DFT results

formula & space group & case & theory & remark & result \\
\hline
Rb2LiTiCl6 & P-3m1 & - & PBEsol & without LO-TO splitting & ω$_{max}$(Γ) 392 1/cm \\
(010) LaVOSe$_2$ surface & C2/m, #12 & 5.8 Å film & r2SCAN & - & average nearest-neighbour interatomic distance 2.289 Å; extent of the slab's atomic coordinates along the surface normal 4.484 Å; separation of the closest pair of atoms 1.707 Å \\
Ba$_2$ZnNAs & P2$_1$/m, #11 & - & HSE03 & - & theoretical max. energy gap near E$_F$ 1.181 eV; theoretical occupied-unoccupied gap 1.181 eV \\
(010) Ag$_4$Al$_3$ surface & Cm, #8 & 4.4 Å film & HSE06 & - & electronic density of states near the Fermi level (within about 0.2 eV) 0.405 states/eV per atom \\
Zr$_4$GeC$_2$S & P$\bar{6}$m2, #187 & - & r2SCAN & - & lattice constant a 3.387 Å; lattice constant c 12.93 Å; ρ 6.383 g/cc; average nearest-neighbour interatomic distance 2.437 Å; separation of the closest pair of atoms 2.321 Å \\
PbBi$_3$Fe$_3$TiO$_{12}$ & P1, #1 & neutral vacancy on the oxygen sublattice (site 6 of 12), 40-atom cell & HSE06 & not the ground state & theoretical max. energy gap near E$_F$ 1.227 eV; theoretical occupied-unoccupied gap 0.496 eV; M$_{tot}$ per cell 28 Bohr magnetons; maximum atom-resolved spin moment 3.998 Bohr magnetons \\
Sn$_2$HfF$_8$ & - & lead on the tin site in a sheet, 1 in 8 & HSE06 & - & theoretical max. energy gap near E$_F$ 5.718 eV; theoretical occupied-unoccupied gap 5.718 eV \\
NbRhPt3 & - & (001) film, about 8 Å thick ({110} on the underlying tetragonal axes) & PBEsol & - & theoretical bandgap energy 0.00 eV \\